Simulation summary

When NiIr<sub>3</sub>Ga<sub>4</sub> (I4/mmm, no. 139) is calculated with r2SCAN, the bulk modulus B is 212 GPa.
When C<sub>18</sub>H<sub>15</sub>Br<sub>2</sub>NO<sub>2</sub> (Pc, no. 7) is calculated with r2SCAN+SOC, the spin splitting of the valence band is 1 meV and the SOC-induced conduction-band spin splitting is 0.00 meV.
When K2Pt(CO3)2 (C2/m) is calculated with r2SCAN, the distance between the nearest carbon and oxygen atoms is 1.24 Å, the distance between the nearest platinum and oxygen atoms is 2.03 Å and the distance between the nearest potassium and oxygen atoms is 2.72 Å.
We ran r2SCAN on Y<sub>3</sub>Mg<sub>3</sub>Pt<sub>2</sub>Al (P-62m, no. 189) and found that its heat of formation is -0.73 eV atom⁻¹.
When CsYSnCl<sub>6</sub> (P312, no. 149) is calculated with r2SCAN+rVV10, the average electron effective mass is 2.50 m₀.
When CoCu (P3m1, no. 156) is calculated with r2SCAN, the DOS(E<sub>F</sub>) is 0.51 per eV per atom.
We ran r2SCAN on La<sub>2</sub>Ir<sub>4</sub>ZnGe<sub>3</sub> (P-4m2, no. 115) and found that its distance between the nearest iridium and germanium atoms is 2.47 Å, its distance between the nearest iridium and zinc atoms is 2.53 Å and its distance between the nearest lanthanum and iridium atoms is 3.22 Å.
We ran r2SCAN on EuGaSnH (P3m1) and found that its DOS at the Fermi level (SOC included) is 0.04 per eV per atom.
When K2Cu2PaS4 (C2/m) is calculated with HSE06, the calculated band gap is 1.47 eV.
When NaHg6In (Cmmm) is calculated with r2SCAN, the magnitude of the In quadrupole coupling constant is 39.4 MHz and the highest zero-field quadrupole resonance frequency of the In nuclei is 6.10 MHz.
We ran r2SCAN+rVV10 on MnInSn2Se5 (Cmc21) and found that its shear elastic modulus is 12.6 GPa, its Young's modulus (Y) is 32.1 GPa, its Poisson ratio (ν) is 0.28, its calculated density is 5.60 g/cm³, its incompressibility K is 20.9 GPa and its A^U is 0.86.
When C<sub>2</sub>H<sub>6</sub>O<sub>6</sub>S<sub>2</sub>Zn (Cc, no. 9) is calculated with r2SCAN+rVV10, the elastic stiffness constant C<sub>44</sub> is 7.9 GPa, the elastic stiffness constant C<sub>55</sub> is 9.1 GPa, the elastic stiffness constant C<sub>66</sub> is 6.7 GPa, the elastic stiffness constant C<sub>15</sub> is -2.5 GPa, the elastic stiffness constant C<sub>25</sub> is 1.7 GPa and the elastic stiffness constant C<sub>35</sub> is -1.2 GPa.
When PbCo3(CO3)4 (R32) is calculated with r2SCAN+U, the hole effective mass in the ab plane is 2.9 m₀ and the hole effective mass along the c axis is 8.6 m₀.
We ran r2SCAN+rVV10 shifted to the HSE06 gap on Rb<sub>4</sub>Au<sub>2</sub>ICl (P2/m, no. 10) and found that its refractive index at 589 nm normal to the ab plane is 1.96, its index of refraction along b at a wavelength of 589 nm is 2.00 and its refractive index along the a axis at 589 nm is 2.00.
We ran r2SCAN on Zr<sub>2</sub>RuSi<sub>2</sub> (C2/m, no. 12) (remark: metallic, and in good metals electrons carry most of the heat) and found that its Pugh's ductility index (B/G) is 1.72, its P-wave velocity V<sub>P</sub> is 6.71 km s⁻¹, its transverse elastic wave velocity v<sub>t</sub> is 3.84 km s⁻¹, its Debye velocity is 4.27 km s⁻¹, its characteristic Debye temperature Θ is 495 K and its minimum lattice thermal conductivity κ<sub>min</sub> is 1.2 W/m-K.
When LiVN2 (Pna21) is calculated with r2SCAN, the energy above the convex hull is 0.0 meV atom⁻¹, the atomisation energy per atom is 4.97 eV atom⁻¹ and the calculated density is 3.19 g/cm³.
When Zr6BSb2 (P-62m) is calculated with r2SCAN, the bulk modulus B is 126 GPa.
When RbLaTe2O8 (C2/c) is calculated with r2SCAN, the ΔE(VB1–VB2) is 0.01 eV.
We ran r2SCAN on TlCuScF6 (C2) and found that its V/N is 17.1 Å³ per atom.
When ordered Hg<sub>0.5</sub>Zn<sub>0.5</sub>Se (Pna2<sub>1</sub>, no. 33) is calculated with r2SCAN+rVV10, the Pugh's ductility index (B/G) is 3.06, the P-wave velocity V<sub>P</sub> is 3.53 km s⁻¹, the transverse elastic wave velocity v<sub>t</sub> is 1.68 km s⁻¹, the Debye velocity is 1.89 km s⁻¹, the characteristic Debye temperature Θ is 192 K and the minimum lattice thermal conductivity κ<sub>min</sub> is 0.44 W/m-K.
We ran r2SCAN on Sc<sub>4</sub>IrAg (F-43m, no. 216) and found that its PDOS(E<sub>F</sub>) of scandium 3d orbitals per eV per atom of Sc is 1.09, its PDOS(E<sub>F</sub>) of iridium 5d orbitals per eV per atom of Ir is 0.19 and its PDOS(E<sub>F</sub>) of silver 4d orbitals per eV per atom of Ag is 0.038.
We ran r2SCAN on VRhIr (Cmcm, no. 63) and found that its real part of the dielectric function at 633 nm is -1.1 and its ε<sub>2</sub> at 633 nm is 55.
When AuIn<sub>7</sub> (Fm-3m, no. 225) is calculated with r2SCAN, the distance between the nearest gold and indium atoms is 3.27 Å and the In–In nearest-neighbor distance is 3.27 Å.
We ran r2SCAN+rVV10 on TbPuPBr<sub>2</sub> (P3m1, no. 156) and found that its ε<sub>2</sub> at 0.5 eV excluding the intraband (Drude) term is 4.7, its ε<sub>2</sub> at 0.75 eV excluding the intraband (Drude) term is 10, its ε<sub>2</sub> at 1 eV excluding the intraband (Drude) term is 18, its ε<sub>2</sub> at 1.25 eV excluding the intraband (Drude) term is 6.2, its ε<sub>2</sub> at 1.5 eV excluding the intraband (Drude) term is 4.8 and its ε<sub>2</sub> at 2 eV excluding the intraband (Drude) term is 2.2.